Within r²SCAN, Li2InO2F (Pmmn) is found to have a volume of 10.2 Å³ per atom. scheelite-type LiScF$_4$ was studied in diffusion Monte Carlo on cohesion (with LDA's fixed nodes, against r2SCAN), where its correction by diffusion Monte Carlo to the cohesive energy equals 0.02 eV per atom. Within r2SCAN+rVV10, Al2BiP (I-42d) is found to have a volume of 25.4 Å³ per atom. Within r2SCAN+rVV10, rhombohedral Sn$_2$O$_3$ (R$\bar{3}$) is found to have a density of 5.64 g/cm³, an energy above competing phases of 85 meV/atom and a cohesive energy of 4.77 eV/atom. monoclinic Cu$_2$ZnSiSe$_3$S (Cm) was studied in r²SCAN, where its density equals 5.02 g/cm³, its energy above competing phases equals 8 meV/atom and its cohesive energy equals 3.59 eV/atom. Heusler MgNi$_2$In was studied in r²SCAN, where its volume equals 14.3 Å³ per atom. Within spin-polarised G0W0@HSE06, Li2FeF5 (C2/c) is found to have a margin from the conduction edge up to the lowest empty d level by G0W0 from HSE06 of 0.00 eV. monoclinic FeC$_6$N$_2$H$_6$S$_2$Cl$_2$ (C2/c) was studied in r2SCAN+rVV10, where its magnetic moment equals 0.00 μB per atom. Within r²SCAN, orthorhombic AgTe$_5$ (Cmcm) is found to have a magnetic moment of 0.00 μB per atom. Within r2SCAN+U, monoclinic LiFeMoO$_4$Cl (P2$_1$/m) is found to have a shear modulus of 25 GPa and a Young's modulus of 65 GPa. Within r2SCAN+U+rVV10, orthorhombic NaTiF$_4$ (Pbcn) is found to have a shear modulus of 24 GPa and a Young's modulus of 63 GPa. orthorhombic ScMn$_2$B (Cmcm) was studied in r²SCAN, where its bulk modulus equals 88 GPa.